Sc2Ti5O13 (Cmcm), start: r²SCAN / GW (G0W0@r2SCAN) / computed energy band gap 4.34 eV
Sr24MnNbW6N32 (Cm) / r2SCANh / computed energy band gap 1.70 eV
VCo3Si6 (P-4c2) / HSE06 / computed energy band gap 0.00 eV
monoclinic ordered LiBaSr0.5Ca0.5SiN3 (C2/c) / DD-r2SCANH with spin-orbit coupling / computed energy band gap 3.31 eV
tetragonal Ca7Cu8MgN8 (I-4m2) / HSE06 / computed energy band gap 1.46 eV
NbMo2O6 (P42/mnm) / HSE06 / computed energy band gap 0.55 eV
triclinic Al15Ti8IrO40 (P1) / HSE06 / computed energy band gap 2.69 eV
monoclinic ordered Ga0.2Al0.8P (P21) / r2SCAN / computed energy band gap 2.13 eV
rhombohedral Sr2HgO3 (R-3m) / HSE06 / computed energy band gap 3.68 eV
trigonal ordered ScGa0.5Al0.5O3 (P31m) / HSE06+D3 / computed energy band gap 5.53 eV
trigonal Na2Li7Mg3Au6In3Sn3 (P3m1) / r2SCAN+rVV10 / computed energy band gap 0.00 eV
LiTlCa2O4 (I4/mmm) / r2SCAN+rVV10 / computed energy band gap 0.11 eV
pyrochlore thallium niobate / r2SCAN+rVV10 / computed energy band gap 0.54 eV
Ba2XeO6 (P-3m1) / HSE06 / computed energy band gap 3.73 eV
rhombohedral Mg8Hg7RhTe16 (R3m) / HSE06 / computed energy band gap 0.83 eV
orthorhombic Cs4Bi2O5 (Cmcm) / HSE06 / computed energy band gap 3.53 eV